Calculated properties

reduced-density amorphous InGaZnO4 (ρ = 5.53 g cm⁻³), O atom (bonded to 3 In and 1 Ga; 3.64 Å from the defect) at interstitial H (charge +1; as a hydroxyl; nearest metals Ga at 2.3 Å, In at 2.8 Å, In at 2.9 Å, In at 3.2 Å and In at 3.3 Å) | LAK on r²SCAN geometries (remark: such values missed their lab check; a learned potential made the glass) | nuclear quadrupole coupling constant C_Q of ¹⁷O -2.11 MHz